At the r2SCAN level, NiPtCuAl (space group P4/nmm) shows a r2SCAN square-wire resistivity ρ (w = 8 nm, T = 300 K) of 15.3 uOhm cm.
At the r2SCAN level, half-Heusler MgNiSb (space group F-43m) shows a r2SCAN square-wire resistivity ρ (w = 8 nm, T = 300 K) of 19.4 uOhm cm.
At the r2SCAN level, ScAsTe (space group P4/nmm) shows a r2SCAN square-wire resistivity ρ (w = 8 nm, T = 300 K) of 51.8 uOhm cm.
At the r2SCAN level, LiMgIrAl (space group F-43m) shows a r2SCAN square-wire resistivity ρ (w = 8 nm, T = 300 K) of 22.4 uOhm cm.